First-principles data

According to r²SCAN, NaCaGa3P4 (space group P2221) has a crystal density of 3.54 g/cm3 and an energy of cohesion of 3.43 eV/atom.
At the r²SCAN level, Cu3Ge15O26 (space group P1, no. 1) shows a crystal density of 6.14 g/cm3, a decomposition energy ΔEd (compound minus competing phases) of 100 meV atom⁻¹, an energy of cohesion of 4.78 eV/atom and a density of states at the Fermi level of 0.09 per eV per atom.
At the r²SCAN level, dicopper oxide (space group P6_422, no. 181) shows a crystal density of 6.56 g/cm3, a decomposition energy ΔEd (compound minus competing phases) of 283 meV atom⁻¹ and an energy of cohesion of 3.77 eV/atom. Experiment gives Cu2O (Pn-3m) a cohesive energy of 1094.4 kJ/mol (298 K). Experiment gives Cu2O (cubic, Pn-3m) a density of 6 g/cm³ (298 K).
According to r²SCAN, CdZnSn2GeTe5 (space group R3m, no. 160) has a crystal density of 5.92 g/cm3, a decomposition energy ΔEd (compound minus competing phases) of 40 meV atom⁻¹ and an energy of cohesion of 2.74 eV/atom.
At the r²SCAN level, Ba4PbBi2SnO12 (space group R3) shows a crystal density of 7.82 g/cm3, a decomposition energy ΔEd (compound minus competing phases) of 12 meV atom⁻¹, an energy of cohesion of 4.73 eV/atom and a density of states at the Fermi level of 0.08 per eV per atom.
At the r²SCAN level, Li2Mg3SnS6 (space group C2/m, no. 12) shows a crystal density of 3.08 g/cm3, a decomposition energy ΔEd (compound minus competing phases) of 39 meV atom⁻¹ and an energy of cohesion of 3.76 eV/atom.
According to rev-vdW-DF2, CaC2-type barium dicarbide has a crystal density of 3.95 g/cm3 and a decomposition energy ΔEd (compound minus competing phases) of 122 meV atom⁻¹. In the lab, it shows a density of 3.895 g/cm³ (tetragonal, X-ray).
According to r²SCAN, PtBe4Al (space group F-43m, no. 216) has a crystal density of 7.24 g/cm3, a decomposition energy ΔEd (compound minus competing phases) of 14 meV atom⁻¹, an energy of cohesion of 4.55 eV/atom and a density of states at the Fermi level of 0.17 per eV per atom.
According to r2SCAN+rVV10, In3Ga4AlSe12S8 (space group P1) has a crystal density of 4.41 g/cm3, a decomposition energy ΔEd (compound minus competing phases) of 67 meV atom⁻¹ and an energy of cohesion of 3.40 eV/atom.
At the r²SCAN level, Al2SiO5 (space group Pnnm) shows a crystal density of 3.15 g/cm3, a decomposition energy ΔEd (compound minus competing phases) of -4 meV atom⁻¹ and an energy of cohesion of 6.46 eV/atom. Experiment gives it a density of 3.1 g/cm³ (andalusite).
At the r²SCAN level, Zn2SiAs5 (space group I-42m) shows a crystal density of 4.90 g/cm3, a decomposition energy ΔEd (compound minus competing phases) of 109 meV atom⁻¹, an energy of cohesion of 2.85 eV/atom and a density of states at the Fermi level of 0.24 per eV per atom.
At the r2SCAN+U level, W2O5 (space group Pba2) shows a crystal density of 8.59 g/cm3 and a decomposition energy ΔEd (compound minus competing phases) of 44 meV atom⁻¹.
At the r²SCAN level, Bi3O3S (space group R-3) shows a crystal density of 8.31 g/cm3, a decomposition energy ΔEd (compound minus competing phases) of 124 meV atom⁻¹, an energy of cohesion of 3.54 eV/atom and a density of states at the Fermi level of 0.25 per eV per atom.
At the r2SCAN+rVV10 level, HgGa2Si6Se2 (space group R-3m, no. 166) shows a crystal density of 4.36 g/cm3, a decomposition energy ΔEd (compound minus competing phases) of 28 meV atom⁻¹ and an energy of cohesion of 3.95 eV/atom.
According to r2SCAN+rVV10, K2MnV2O7 (space group P-42_1m, no. 113) has a crystal density of 2.90 g/cm3, a decomposition energy ΔEd (compound minus competing phases) of 0 meV atom⁻¹ and an energy of cohesion of 5.42 eV/atom.
At the r2SCAN+rVV10 level, Ta2NiS6 (space group P-3m1) shows a crystal density of 6.10 g/cm3, a decomposition energy ΔEd (compound minus competing phases) of 61 meV atom⁻¹, an energy of cohesion of 5.37 eV/atom and a density of states at the Fermi level of 0.43 per eV per atom.
According to r2SCAN+rVV10, Bi2TeS2 (space group R-3m, no. 166) has a crystal density of 7.00 g/cm3 and an energy of cohesion of 3.06 eV/atom.
At the r²SCAN level, FePd3 (space group R-3m, no. 166) shows a crystal density of 10.82 g/cm3, a decomposition energy ΔEd (compound minus competing phases) of 6 meV atom⁻¹, an energy of cohesion of 4.39 eV/atom and a density of states at the Fermi level of 0.48 per eV per atom.
At the HSE06 level, Lu4V3IrB16 (space group Pm, no. 6) shows a crystal density of 8.62 g/cm3 and a decomposition energy ΔEd (compound minus competing phases) of -9 meV atom⁻¹.
According to r²SCAN, LuScPd4SnGe (space group P4/mmm, no. 123) has a crystal density of 10.07 g/cm3, an energy of cohesion of 4.82 eV/atom and a density of states at the Fermi level of 0.402 per eV per atom.
According to r²SCAN, Ti2GaC MAX phase (space group P6_3/mmc, no. 194) has a crystal density of 5.41 g/cm3, a decomposition energy ΔEd (compound minus competing phases) of -18 meV atom⁻¹, an energy of cohesion of 5.80 eV/atom and a density of states at the Fermi level of 0.31 per eV per atom.
According to r²SCAN, yttrium difluoride (space group I4/mmm, no. 139) has a crystal density of 5.05 g/cm3, a decomposition energy ΔEd (compound minus competing phases) of 359 meV atom⁻¹, an energy of cohesion of 5.59 eV/atom and a density of states at the Fermi level of 0.26 per eV per atom.
According to r²SCAN, CaCoO2 (space group R-3m, no. 166) has a crystal density of 4.79 g/cm3, a decomposition energy ΔEd (compound minus competing phases) of 112 meV atom⁻¹ and an energy of cohesion of 5.22 eV/atom.
According to r²SCAN, Ag6Cd3Sb4Se9S3 (space group R3, no. 146) has a crystal density of 5.50 g/cm3, a decomposition energy ΔEd (compound minus competing phases) of 30 meV atom⁻¹ and an energy of cohesion of 2.82 eV/atom.
At the r2SCAN+rVV10 level, SnBiSb2 (space group R3m) shows a crystal density of 7.67 g/cm3, an energy of cohesion of 2.89 eV/atom and a density of states at the Fermi level of 0.466 per eV per atom.
According to r²SCAN, MgAg3 (space group P4/mmm, no. 123) has a crystal density of 8.27 g/cm3, a decomposition energy ΔEd (compound minus competing phases) of -6 meV atom⁻¹, an energy of cohesion of 2.71 eV/atom and a density of states at the Fermi level of 0.28 per eV per atom.
According to r²SCAN, Ni3Ga2Al (space group P-3m1, no. 164) has a crystal density of 8.02 g/cm3, a decomposition energy ΔEd (compound minus competing phases) of 28 meV atom⁻¹, an energy of cohesion of 4.33 eV/atom and a density of states at the Fermi level of 0.41 per eV per atom.
At the r2SCAN+rVV10 level, BiMgGaS4 (space group P4/nnc) shows a crystal density of 4.52 g/cm3, a decomposition energy ΔEd (compound minus competing phases) of 97 meV atom⁻¹ and an energy of cohesion of 3.67 eV/atom.
According to r²SCAN, Pd4BH3 (space group Pbam, no. 55) has a crystal density of 9.37 g/cm3, a decomposition energy ΔEd (compound minus competing phases) of 83 meV atom⁻¹, an energy of cohesion of 3.78 eV/atom and a density of states at the Fermi level of 0.20 per eV per atom.
At the r²SCAN level, Li5NbO5 (space group C2/m, no. 12) shows a crystal density of 3.24 g/cm3, a decomposition energy ΔEd (compound minus competing phases) of 10 meV atom⁻¹ and an energy of cohesion of 5.03 eV/atom.
At the r²SCAN level, CsTi4Ge2Si2Te4 (space group Cmmm, no. 65) shows a crystal density of 5.22 g/cm3, a decomposition energy ΔEd (compound minus competing phases) of 29 meV atom⁻¹, an energy of cohesion of 4.26 eV/atom and a density of states at the Fermi level of 0.35 per eV per atom.
At the r2SCAN+U level, K3Ni2SbO6 (space group P6_3/mcm, no. 193) shows a crystal density of 4.91 g/cm3 and a decomposition energy ΔEd (compound minus competing phases) of 4 meV atom⁻¹.